{"compound": "orthorhombic zirconium monosilicide (010) grown on cubic zirconia(111), fit 2", "method": "r2SCAN+rVV10", "remark": "this method failed a lab check: work of separation", "work of separation [J m⁻²]": 0.782}